Relaxed structures from a DFT study of Mo on Si's site at the 90° Shockley partial in Si (Fd-3m)

They can include metastable forms and reference structures, such as a clean host or a free molecule. Learned potentials proposed many of the starting structures, and made any amorphous part.

The defect in the dipole's cell (MoSi575, net moment 2 μB), relaxed in r2SCAN:
576
Lattice="18.8602 -18.9094 0.0129 21.0645 18.9094 -0.0214 0 0 15.3992" pbc="T T T"
Si 19.643 -16.15 0.023
Si 21.831 -15.35 0.021
Si 15.073 -12.998 0.016
Si 21.738 -12.994 0.014
Si 17.294 -12.203 0.018
Si 23.922 -12.166 0.011
Si 10.551 -9.87 0.018
Si 17.262 -9.837 0.013
Si 23.893 -9.827 0.005
Si 19.487 -9.052 0.01
Si 19.518 -6.692 0.009
Si 28.319 -5.96 0.006
Si 8.26 -5.886 0.011
Si 15.069 -5.896 0.004
Si 21.745 -5.902 0.004
Si 28.342 -3.626 0.001
Si 34.794 -3.611 0
Si 8.186 -3.512 0
Si 15.167 -3.529 0.003
Si 21.851 -3.543 0.005
Si 30.53 -2.867 0.034
Si 3.681 -2.759 0.023
Si 17.44 -2.754 0.002
Si 17.738 -0.405 0.01
Si 1.089 0.397 0.038
Si 20.261 2.749 0.003
Si 34.012 2.708 0.014
Si 7.343 2.791 0.002
Si 13.746 2.897 0.015
Si 29.343 3.412 0.026
Si 22.512 3.542 0.002
Si 36.225 3.546 0.006
Si 15.954 3.61 0.004
Si 29.369 5.815 0.018
Si 16.015 5.946 0.007
Si 22.619 5.9 0.002
Si 31.614 6.638 0.002
Si 18.226 6.714 0.001
Si 24.865 6.673 0.005
Si 24.894 9.041 0.003
Si 18.247 9.061 0.005
Si 13.844 9.842 0.026
Si 27.13 9.823 0.013
Si 20.456 9.851 -0.001
Si 20.421 12.207 0
Si 27.104 12.2 0.002
Si 16.011 12.96 -0.004
Si 22.631 12.994 -0.002
Si 22.538 15.353 -0.001
Si 18.098 16.139 0
Si 3.353 -0.399 0.086
Si 7.633 0.428 0.073
Si 13.815 12.18 0.054
Si 13.349 0.615 0.261
Mo 31.25 -0.609 0.699
Si 11.136 0.618 1.255
Si 11.719 -3.425 1.805
Si 10.58 2.869 1.759
Si 16.327 -16.143 1.947
Si 18.528 -15.344 1.948
Si 18.426 -12.987 1.941
Si 25.028 -12.956 1.922
Si 13.904 -12.254 1.941
Si 20.633 -12.198 1.937
Si 13.896 -9.862 1.93
Si 20.598 -9.842 1.932
Si 27.191 -9.811 1.903
Si 16.134 -9.061 1.939
Si 29.41 -9.079 1.922
Si 9.433 -9.045 1.943
Si 22.805 -9.044 1.932
Si 29.402 -6.754 1.925
Si 16.166 -6.685 1.94
Si 22.832 -6.694 1.929
Si 9.436 -6.64 1.931
Si 18.413 -5.906 1.935
Si 25.047 -5.914 1.92
Si 11.687 -5.825 1.869
Si 25.137 -3.563 1.921
Si 18.517 -3.542 1.937
Si 20.768 -2.751 1.926
Si 27.359 -2.806 1.943
Si 14.056 -2.7 1.906
Si 27.661 -0.46 1.875
Si 33.45 -0.534 1.869
Si 21.048 -0.4 1.909
Si 23.322 0.386 1.858
Si 37.713 0.406 1.926
Si 23.625 2.735 1.913
Si 4.08 2.761 1.936
Si 16.967 2.759 1.933
Si 32.758 3.384 1.938
Si 19.194 3.548 1.929
Si 25.922 3.479 1.909
Si 6.231 3.61 1.905
Si 12.713 3.733 1.919
Si 32.731 5.799 1.926
Si 19.298 5.904 1.926
Si 25.993 5.858 1.917
Si 12.736 6.041 1.927
Si 14.949 6.747 1.931
Si 21.523 6.697 1.925
Si 8.346 6.774 1.86
Si 28.27 9.02 1.936
Si 14.951 9.076 1.941
Si 21.556 9.057 1.926
Si 23.782 9.844 1.925
Si 17.151 9.855 1.928
Si 17.114 12.199 1.928
Si 23.756 12.209 1.925
Si 19.307 12.993 1.925
Si 25.98 13.005 1.927
Si 19.21 15.344 1.923
Si 21.397 16.144 1.921
Si 21.084 18.504 1.931
Si 31.575 -5.919 1.992
Si 4.835 -3.537 1.951
Si 33.756 -2.849 1.954
Si 7.058 -2.707 1.958
Si 14.529 -0.372 2.007
Si 4.484 0.414 2.005
Si 16.746 0.404 1.957
Si 30.437 2.587 1.976
Si 28.256 6.617 1.954
Si 31.542 -3.555 2.053
Si 6.796 -0.34 2.109
Si 29.856 0.276 2.462
Si 11.234 -0.341 3.462
Si 9.47 3.686 3.694
Si 26.09 -9.068 3.836
Si 12.777 -9.034 3.847
Si 26.091 -6.741 3.846
Si 12.792 -6.633 3.824
Si 21.846 -3.55 3.846
Si 24.073 -2.764 3.842
Si 10.659 -2.649 3.753
Si 24.303 -0.412 3.814
Si 36.644 -0.407 3.842
Si 26.531 0.348 3.761
Si 34.38 0.382 3.81
Si 20.273 2.749 3.85
Si 13.686 2.785 3.824
Si 22.525 3.538 3.838
Si 36.231 3.547 3.847
Si 22.63 5.902 3.843
Si 9.452 6.011 3.762
Si 18.208 6.692 3.849
Si 24.879 6.678 3.837
Si 11.644 6.779 3.848
Si 18.236 9.043 3.848
Si 24.912 9.055 3.843
Si 20.445 9.84 3.85
Si 20.413 12.196 3.849
Si 27.147 12.248 3.846
Si 22.62 12.985 3.848
Si 22.52 15.342 3.846
Si 19.65 -16.145 3.874
Si 21.836 -15.342 3.872
Si 15.076 -13 3.863
Si 21.737 -12.991 3.863
Si 17.297 -12.207 3.865
Si 23.929 -12.194 3.856
Si 10.549 -9.875 3.863
Si 23.891 -9.851 3.853
Si 17.266 -9.844 3.86
Si 19.49 -9.058 3.857
Si 19.52 -6.698 3.854
Si 28.306 -6.036 3.851
Si 15.053 -5.87 3.862
Si 21.744 -5.905 3.852
Si 8.322 -5.806 3.864
Si 28.325 -3.73 3.862
Si 34.82 -3.611 3.893
Si 15.126 -3.492 3.867
Si 8.311 -3.39 3.855
Si 3.656 -2.767 3.867
Si 17.419 -2.742 3.863
Si 3.338 -0.406 3.874
Si 17.722 -0.392 3.917
Si 1.106 0.405 3.855
Si 13.431 0.427 3.898
Si 19.993 0.397 3.865
Si 27.001 2.677 3.862
Si 34.011 2.729 3.854
Si 7.298 2.893 3.857
Si 29.352 3.372 3.943
Si 15.902 3.558 3.853
Si 29.369 5.79 3.897
Si 15.992 5.911 3.854
Si 31.612 6.629 3.855
Si 11.639 9.1 3.852
Si 13.848 9.848 3.86
Si 27.152 9.854 3.851
Si 13.825 12.181 3.879
Si 16.02 12.96 3.866
Si 18.114 16.146 3.853
Si 30.448 -2.84 4.035
Si 7.706 0.603 4.125
Si 29.862 -0.619 4.655
Si 9.909 0.609 5.124
Si 27.645 -0.62 5.562
Si 10.448 2.853 5.626
Si 11.709 -3.435 5.738
Si 8.358 6.749 5.712
Si 16.313 -16.149 5.801
Si 18.518 -15.352 5.8
Si 18.419 -12.994 5.794
Si 25.025 -12.944 5.795
Si 13.945 -12.204 5.788
Si 20.627 -12.206 5.79
Si 20.588 -9.852 5.785
Si 13.917 -9.829 5.772
Si 27.195 -9.827 5.756
Si 9.43 -9.052 5.788
Si 22.795 -9.061 5.778
Si 29.401 -9.063 5.789
Si 16.152 -9.046 5.782
Si 16.18 -6.679 5.777
Si 22.812 -6.716 5.779
Si 29.398 -6.741 5.796
Si 9.433 -6.649 5.785
Si 31.601 -5.993 5.833
Si 18.424 -5.904 5.778
Si 25.022 -5.949 5.772
Si 11.68 -5.833 5.762
Si 4.819 -3.553 5.782
Si 25.076 -3.616 5.775
Si 18.53 -3.545 5.776
Si 27.283 -2.907 5.769
Si 20.779 -2.751 5.773
Si 33.71 -2.795 5.796
Si 7.028 -2.71 5.772
Si 14.016 -2.695 5.816
Si 21.062 -0.401 5.782
Si 33.436 -0.432 5.767
Si 4.32 0.407 5.827
Si 16.588 0.409 5.84
Si 23.301 0.401 5.759
Si 37.745 0.406 5.754
Si 23.604 2.75 5.77
Si 4.082 2.772 5.785
Si 16.955 2.751 5.779
Si 19.189 3.541 5.771
Si 25.882 3.517 5.764
Si 32.867 3.517 5.801
Si 6.238 3.63 5.801
Si 12.66 3.587 5.751
Si 12.704 5.933 5.757
Si 19.296 5.9 5.772
Si 25.976 5.884 5.77
Si 32.788 5.887 5.781
Si 28.235 6.646 5.793
Si 14.913 6.709 5.774
Si 21.524 6.688 5.768
Si 21.556 9.049 5.771
Si 28.262 9.037 5.778
Si 14.931 9.053 5.783
Si 17.144 9.82 5.775
Si 23.782 9.832 5.769
Si 17.12 12.16 5.776
Si 23.751 12.197 5.768
Si 19.307 12.987 5.775
Si 25.972 12.992 5.769
Si 19.221 15.343 5.777
Si 21.409 16.145 5.776
Si 21.134 18.511 5.77
Si 31.58 -3.671 5.889
Si 6.529 -0.375 5.885
Si 14.265 -0.333 5.944
Si 30.647 2.676 5.883
Si 31.253 0.379 6.215
Si 9.815 -0.373 7.309
Si 10.408 -2.682 7.596
Si 24.424 -0.41 7.642
Si 26.731 0.337 7.55
Si 9.466 3.676 7.586
Si 9.443 5.998 7.638
Si 19.649 -16.149 7.727
Si 21.835 -15.347 7.723
Si 15.075 -12.995 7.719
Si 21.742 -12.99 7.715
Si 17.296 -12.201 7.719
Si 23.926 -12.161 7.712
Si 10.549 -9.865 7.717
Si 17.262 -9.836 7.713
Si 23.899 -9.82 7.706
Si 12.785 -9.052 7.698
Si 19.487 -9.052 7.71
Si 26.107 -9.039 7.682
Si 12.813 -6.667 7.674
Si 19.516 -6.691 7.709
Si 26.126 -6.699 7.695
Si 8.259 -5.885 7.709
Si 15.069 -5.895 7.704
Si 21.743 -5.903 7.704
Si 28.339 -5.933 7.716
Si 28.384 -3.588 7.724
Si 34.811 -3.633 7.696
Si 8.185 -3.512 7.699
Si 15.166 -3.529 7.702
Si 21.844 -3.544 7.705
Si 3.683 -2.76 7.725
Si 17.439 -2.754 7.7
Si 24.077 -2.755 7.696
Si 17.737 -0.404 7.708
Si 36.733 -0.411 7.688
Si 19.976 0.4 7.688
Si 34.521 0.369 7.658
Si 20.26 2.75 7.699
Si 27.018 2.694 7.661
Si 34.022 2.706 7.728
Si 7.342 2.79 7.701
Si 13.746 2.896 7.712
Si 29.33 3.431 7.73
Si 22.511 3.543 7.696
Si 15.954 3.61 7.699
Si 36.231 3.55 7.715
Si 29.361 5.828 7.713
Si 16.015 5.946 7.698
Si 22.618 5.902 7.698
Si 31.609 6.644 7.702
Si 11.647 6.74 7.678
Si 18.227 6.712 7.699
Si 24.864 6.674 7.698
Si 24.893 9.041 7.698
Si 11.644 9.062 7.684
Si 18.248 9.058 7.703
Si 13.849 9.828 7.717
Si 20.457 9.848 7.697
Si 27.129 9.824 7.704
Si 13.827 12.16 7.746
Si 20.423 12.203 7.699
Si 27.104 12.2 7.697
Si 16.022 12.942 7.693
Si 22.633 12.992 7.697
Si 22.54 15.351 7.7
Si 18.108 16.134 7.699
Si 30.599 -2.85 7.848
Si 3.361 -0.399 7.793
Si 1.102 0.399 7.753
Si 7.631 0.427 7.773
Si 13.35 0.614 7.96
Si 31.15 -0.612 8.381
Si 11.137 0.616 8.953
Si 33.341 -0.608 9.415
Si 11.72 -3.423 9.505
Si 10.581 2.867 9.458
Si 18.425 -12.989 9.641
Si 25.026 -12.961 9.622
Si 13.897 -12.256 9.641
Si 20.632 -12.198 9.637
Si 13.892 -9.863 9.63
Si 20.597 -9.842 9.632
Si 27.187 -9.822 9.602
Si 16.132 -9.062 9.639
Si 29.404 -9.1 9.62
Si 9.431 -9.04 9.642
Si 22.805 -9.043 9.631
Si 29.399 -6.781 9.624
Si 16.164 -6.686 9.64
Si 22.83 -6.693 9.627
Si 9.435 -6.636 9.63
Si 18.41 -5.907 9.635
Si 25.045 -5.912 9.619
Si 11.687 -5.823 9.569
Si 25.132 -3.56 9.62
Si 18.512 -3.543 9.637
Si 33.749 -2.9 9.64
Si 20.76 -2.751 9.625
Si 27.349 -2.789 9.646
Si 14.057 -2.699 9.606
Si 21.033 -0.398 9.611
Si 27.589 -0.432 9.573
Si 23.299 0.393 9.564
Si 37.71 0.4 9.64
Si 23.615 2.741 9.612
Si 4.08 2.759 9.638
Si 16.967 2.762 9.632
Si 32.732 3.382 9.637
Si 19.195 3.549 9.629
Si 25.908 3.493 9.608
Si 6.23 3.606 9.606
Si 12.714 3.73 9.618
Si 32.721 5.799 9.624
Si 19.298 5.904 9.627
Si 25.986 5.869 9.616
Si 12.737 6.037 9.625
Si 28.246 6.638 9.647
Si 14.953 6.736 9.627
Si 21.523 6.696 9.625
Si 8.343 6.766 9.559
Si 28.265 9.033 9.63
Si 14.957 9.061 9.634
Si 21.556 9.056 9.626
Si 17.154 9.848 9.628
Si 23.782 9.842 9.624
Si 17.119 12.191 9.63
Si 23.756 12.207 9.626
Si 19.311 12.988 9.626
Si 25.981 13.003 9.626
Si 19.213 15.339 9.625
Si 21.399 16.141 9.623
Si 21.084 18.5 9.641
Si 16.329 -16.148 9.651
Si 18.529 -15.346 9.65
Si 31.591 -6.016 9.708
Si 4.836 -3.539 9.652
Si 7.059 -2.709 9.658
Si 14.531 -0.37 9.707
Si 4.488 0.413 9.711
Si 16.749 0.406 9.657
Si 30.377 2.647 9.714
Si 31.574 -3.693 9.775
Si 6.798 -0.341 9.811
Si 29.781 0.343 9.99
Si 11.235 -0.341 11.162
Si 34.244 0.328 11.439
Si 9.471 3.681 11.394
Si 26.087 -9.073 11.534
Si 12.776 -9.031 11.547
Si 26.087 -6.746 11.542
Si 12.792 -6.631 11.524
Si 28.302 -6.046 11.542
Si 21.74 -5.906 11.55
Si 28.325 -3.739 11.548
Si 21.839 -3.55 11.544
Si 24.063 -2.759 11.537
Si 10.659 -2.648 11.453
Si 24.285 -0.404 11.518
Si 36.561 -0.42 11.51
Si 26.502 0.37 11.469
Si 33.985 2.698 11.538
Si 13.687 2.785 11.525
Si 22.524 3.54 11.542
Si 36.21 3.529 11.542
Si 22.629 5.904 11.546
Si 9.451 6.005 11.461
Si 24.877 6.681 11.542
Si 11.644 6.77 11.547
Si 24.911 9.057 11.545
Si 27.147 12.248 11.547
Si 22.621 12.983 11.549
Si 22.519 15.34 11.548
Si 18.106 16.143 11.548
Si 19.651 -16.148 11.575
Si 21.836 -15.344 11.573
Si 15.065 -13.013 11.561
Si 21.735 -12.994 11.563
Si 17.288 -12.215 11.563
Si 23.927 -12.196 11.556
Si 10.548 -9.87 11.562
Si 23.888 -9.854 11.552
Si 17.261 -9.85 11.559
Si 19.486 -9.062 11.556
Si 19.517 -6.701 11.553
Si 15.053 -5.869 11.563
Si 8.323 -5.806 11.565
Si 34.814 -3.613 11.591
Si 15.126 -3.491 11.568
Si 8.312 -3.391 11.556
Si 3.656 -2.77 11.568
Si 17.419 -2.74 11.564
Si 3.337 -0.409 11.578
Si 17.721 -0.39 11.62
Si 1.103 0.402 11.561
Si 13.432 0.428 11.599
Si 19.992 0.398 11.573
Si 20.272 2.75 11.552
Si 26.98 2.7 11.565
Si 7.298 2.89 11.557
Si 29.309 3.447 11.646
Si 15.903 3.559 11.554
Si 29.35 5.836 11.598
Si 15.993 5.912 11.557
Si 31.608 6.636 11.554
Si 18.209 6.692 11.551
Si 18.236 9.043 11.552
Si 11.639 9.088 11.551
Si 13.859 9.803 11.565
Si 20.446 9.839 11.552
Si 27.151 9.856 11.553
Si 13.847 12.12 11.587
Si 20.412 12.195 11.552
Si 16.019 12.955 11.564
Si 30.459 -2.874 11.7
Si 7.709 0.601 11.826
Si 29.882 -0.621 12.175
Si 9.911 0.608 12.825
Si 27.686 -0.624 13.205
Si 10.449 2.853 13.327
Si 11.71 -3.435 13.438
Si 27.277 -2.905 13.443
Si 37.69 0.392 13.429
Si 8.356 6.744 13.41
Si 16.302 -16.157 13.491
Si 18.51 -15.358 13.496
Si 18.414 -12.999 13.491
Si 25.023 -12.948 13.494
Si 13.941 -12.206 13.485
Si 20.622 -12.21 13.488
Si 20.585 -9.854 13.484
Si 13.916 -9.831 13.47
Si 27.191 -9.834 13.454
Si 9.431 -9.051 13.49
Si 22.793 -9.063 13.476
Si 29.396 -9.074 13.485
Si 16.15 -9.048 13.481
Si 29.39 -6.755 13.487
Si 16.18 -6.68 13.477
Si 22.81 -6.717 13.475
Si 9.434 -6.649 13.486
Si 31.601 -6.038 13.513
Si 18.424 -5.904 13.478
Si 25.018 -5.948 13.466
Si 11.681 -5.833 13.463
Si 31.578 -3.729 13.548
Si 4.82 -3.555 13.483
Si 25.071 -3.612 13.464
Si 18.53 -3.545 13.476
Si 20.78 -2.751 13.475
Si 33.685 -2.799 13.489
Si 7.029 -2.711 13.472
Si 14.017 -2.694 13.517
Si 21.067 -0.401 13.489
Si 33.352 -0.444 13.468
Si 4.322 0.406 13.526
Si 16.587 0.41 13.544
Si 23.309 0.401 13.474
Si 30.615 2.706 13.534
Si 4.082 2.77 13.485
Si 16.955 2.753 13.482
Si 23.603 2.751 13.477
Si 19.19 3.541 13.474
Si 25.878 3.521 13.477
Si 32.851 3.51 13.485
Si 6.238 3.627 13.5
Si 12.661 3.587 13.452
Si 12.705 5.933 13.46
Si 19.295 5.901 13.475
Si 25.976 5.888 13.477
Si 32.785 5.881 13.475
Si 14.915 6.704 13.483
Si 21.524 6.688 13.472
Si 28.232 6.658 13.507
Si 14.934 9.045 13.499
Si 21.555 9.049 13.474
Si 28.26 9.044 13.486
Si 17.142 9.824 13.479
Si 23.782 9.832 13.472
Si 17.115 12.167 13.481
Si 23.751 12.197 13.471
Si 19.303 12.99 13.476
Si 25.973 12.99 13.471
Si 19.212 15.347 13.476
Si 21.402 16.145 13.474
Si 21.1 18.508 13.459
Si 6.53 -0.376 13.585
Si 14.265 -0.332 13.645
Si 31.153 0.4 13.81
Si 9.816 -0.373 15.01
Si 26.802 0.319 15.239
Si 10.408 -2.682 15.296
Si 24.468 -0.414 15.34
Si 9.467 3.678 15.286
Si 9.443 6.001 15.339
Si 12.786 -9.054 15.398
Si 26.099 -9.05 15.379
Si 12.814 -6.668 15.374
Si 26.109 -6.714 15.39
Si 24.087 -2.755 15.394
Si 36.701 -0.409 15.384
Si 19.978 0.399 15.391
Si 34.467 0.364 15.359
Si 27.033 2.681 15.36
Si 11.647 6.745 15.38
Si 11.643 9.068 15.386
